Crystal; Symmetry; Case; Method; Remark; Quadrupole coupling eQVzz/h of ²⁷Al [MHz]; Field-gradient asymmetry η; Net spin on the atom (in its Voronoi cell) [electrons]; Net s spin on the atom (in its PAW sphere) [electrons]; Net p spin on the atom (in its PAW sphere) [electrons]; Net d spin on the atom (in its PAW sphere) [electrons]
alpha-Al2O3; R-3c; C on Al's site next to interstitial H, charge -1, spin 1/2, about C1 symmetry, nucleus: Al with 6 O at 1.84 to 2.13 Å, 3.08 Å from the atom with the most spin; HSE06; this charge is never the stable one; 5.19; 0.55; 0.004; 0.001; 0.002; 0.001